Computed values

compound & space group & system & theory & result \\
\hline
In$_{2}$CuAsSe$_{2}$ & I$\bar{4}$m2, tetragonal & - & r2SCAN & wavenumber of the lowest-lying optical phonon at the Brillouin zone centre (negative if imaginary) 45.68 cm^-1; orientation-averaged phonon thermal conductivity at room temperature 7.308 W/(m·K); lattice thermal conductivity perpendicular to the c axis at room temperature 7.996 W/(m·K); direction-averaged lattice contribution to the thermal conductivity at room temperature with every element isotopically pure 7.341 W/(m·K) \\
ZrWCoSi2 & I-4m2 & -1.5% biaxial strain in the (110) plane & SevenNet-l3i5 (machine-learned potential) & cell volume per atom 15 Å^3/atom \\